{"formula": "NbMoS4", "sg": "R3m", "case": "at 1.5 GPa", "xc": "r2SCAN+rVV10", "cell length a [angstrom]": 3.244, "lattice constant c [angstrom]": 35.64, "mass density [g/cm^3]": 4.864, "average nearest-neighbor distance [angstrom]": 2.433}
{"formula": "InGa4Al2Sb7", "sg": "R3m", "xc": "r²SCAN", "cell length a [angstrom]": 4.392, "lattice constant c [angstrom]": 75.30, "mass density [g/cm^3]": 5.149, "average nearest-neighbor distance [angstrom]": 2.672, "minimum first-shell distance around In [angstrom]": 2.759, "longest In bond length in the first coordination shell [angstrom]": 2.826}
{"formula": "MgPb3TeS2Se", "sg": "P1", "case": "0.5 GPa", "xc": "HSE", "cell length a [angstrom]": 7.414, "lattice constant b [angstrom]": 8.437, "lattice constant c [angstrom]": 8.535, "mass density [g/cm^3]": 6.983, "average nearest-neighbor distance [angstrom]": 2.761, "minimum first-shell distance around Te [angstrom]": 2.877}
{"formula": "LiO2Br", "sg": "P42/ncm", "case": "-2.4% biaxial strain in the (001) plane", "xc": "HSE06+D3", "cell length a [angstrom]": 4.722, "lattice constant c [angstrom]": 10.17, "mass density [g/cm^3]": 3.481, "average nearest-neighbor distance [angstrom]": 1.787, "minimum first-shell distance around Li [angstrom]": 1.959, "longest Li bond length in the first coordination shell [angstrom]": 1.959}
{"formula": "Na2OsCl6", "sg": "R-3", "case": "-0.5% isotropic strain within the (0001) plane", "xc": "r2SCAN+rVV10", "remark": "doubtful", "cell length a [angstrom]": 6.639, "lattice constant c [angstrom]": 16.48}
{"formula": "C6H6IP", "sg": "P21/m", "case": "2 GPa", "xc": "HSE06+D3", "cell length a [angstrom]": 7.303, "lattice constant b [angstrom]": 6.435, "lattice constant c [angstrom]": 6.938, "mass density [g/cm^3]": 2.406, "average nearest-neighbor distance [angstrom]": 1.245, "minimum first-shell distance around P [angstrom]": 1.710}
{"formula": "Ta2NbWSe8", "sg": "Pmm2", "case": "+4.5% isotropic strain within the (010) plane", "xc": "r2SCAN+rVV10", "cell length a [angstrom]": 3.573, "lattice constant b [angstrom]": 12.79, "lattice constant c [angstrom]": 6.210, "mass density [g/cm^3]": 7.436, "average nearest-neighbor distance [angstrom]": 2.604, "minimum first-shell distance around Ta [angstrom]": 2.593}
{"formula": "SnFBr", "sg": "P21/m", "xc": "rVV10", "cell length a [angstrom]": 6.113, "lattice constant b [angstrom]": 4.436, "lattice constant c [angstrom]": 6.344, "mass density [g/cm^3]": 4.627, "average nearest-neighbor distance [angstrom]": 2.471, "angle between the a and c axes of the conventional cell [deg]": 114.8}
{"formula": "PdS (palladium monosulfide)", "sg": "P63/mmc", "case": "+1% isotropic strain within the (0001) plane", "xc": "GGA-PBEsol", "cell length a [angstrom]": 3.623, "lattice constant c [angstrom]": 5.589, "mass density [g/cm^3]": 7.241, "average nearest-neighbor distance [angstrom]": 2.515, "minimum first-shell distance around Pd [angstrom]": 2.515, "longest Pd bond length in the first coordination shell [angstrom]": 2.794, "experimental value": "unstrained PdS (P42/m): density 6.7 g/cm³ (300 K)"}
{"formula": "Hg2ZnSeTe2", "sg": "P3m1", "case": "at 4 GPa", "xc": "r²SCAN", "cell length a [angstrom]": 4.312, "lattice constant c [angstrom]": 10.78, "mass density [g/cm^3]": 7.662, "average nearest-neighbor distance [angstrom]": 2.624, "minimum first-shell distance around Hg [angstrom]": 2.606, "longest Hg bond length in the first coordination shell [angstrom]": 2.744}
{"formula": "Ca2IrPdZn", "sg": "Imm2", "xc": "GGA-PBEsol", "cell length a [angstrom]": 4.146, "lattice constant b [angstrom]": 8.605, "lattice constant c [angstrom]": 5.648, "mass density [g/cm^3]": 7.320, "average nearest-neighbor distance [angstrom]": 2.710}
{"formula": "CaLa2CoO6", "sg": "R-3", "xc": "GGA-PBEsol", "cell length a [angstrom]": 5.725, "lattice constant c [angstrom]": 13.20, "mass density [g/cm^3]": 6.286, "average nearest-neighbor distance [angstrom]": 2.010}